Computed values

1. zinc-blende GaAs (F-43m, No. 216), As antisite on the Ga site paired with a Te dopant on an As site (AsGa–TeAs), charge 0, spin 1/2, about C3v symmetry, nucleus: As with 3 Ga at 2.44 to 2.45 Å and 1 As at 2.51 Å, 2.51 Å from the atom with the most spin, mean of 3 alike: HSE06 hybrid DFT (remark: the isotropic part lacks core polarization; in a test radical the isotropic part was over 25% off the all-electron value) principal ⁷⁵As hyperfine value (smallest in size) 96.3 MHz, principal ⁷⁵As hyperfine value (middle in size) 96.3 MHz, principal ⁷⁵As hyperfine value (largest in size) 199 MHz